Calculated properties

DFT-r2SCAN run on rhombohedral Cd3BeSe4 [R3m] (remark: without LO-TO splitting) finished: maximum zone-center phonon frequency (no LO-TO splitting) = 527 cm-1
DFT-r2SCAN run on tetragonal CsK4CuO2Se [P4/mmm], uniaxially strained by +1.5% along [001] (remark: without LO-TO splitting) finished: maximum zone-center phonon frequency (no LO-TO splitting) = 625 cm-1
DFT-r2SCAN run on ScFeGa5 [P4/mmm] (remark: without LO-TO splitting) finished: maximum zone-center phonon frequency (no LO-TO splitting) = 296 cm-1
HISS+SOC run on hexagonal In2Sb [P63/mmc] (remark: without LO-TO splitting) finished: maximum zone-center phonon frequency (no LO-TO splitting) = 116 cm-1